DFT results

- Si: silicon with 1 Ge and 1 Sb added, and 3 Si removed, in charge state −1, structure 9fecdb: r2SCAN energy referenced to the starting point -1.00 eV